Computed values

| crystal | space group | theory | result | experiment |
|---|---|---|---|---|
| Tb2CuInC | P4/mmm | SevenNet-0 (machine-learned potential) | atomic volume 20 Å³/atom | - |
| VCuAl | P4/nmm | optB86b-vdW | N(E) within ~0.4 eV of EF 0.590 states/eV per atom | - |
| orthorhombic PbO | Pmn21 | r²SCAN+rVV10 | D_calc 9.901 g/cm3; average nearest-neighbor distance 2.225 angstrom; length of lattice vector a 3.494 angstrom; lattice constant b 6.044 angstrom; lattice parameter c 3.546 angstrom; mean interatomic distance between lead and its 3 nearest neighbouring atoms 2.328 angstrom | PbO (red, P4/nmm): density = 9.36 g/cm³ (298 K) |
| trigonal ordered K0.5Na0.5CuTe | P-3m1 | optB88-vdW | elastic modulus C33 35.84 GPa; elastic modulus C44 15.65 GPa; polycrystalline Poisson's ratio ν (Hill average) 0.258; polycrystalline P-wave velocity 3.687 km s⁻¹; vt (polycrystal) 2.107 km s⁻¹; Debye temperature (elastic) 235.5 K | - |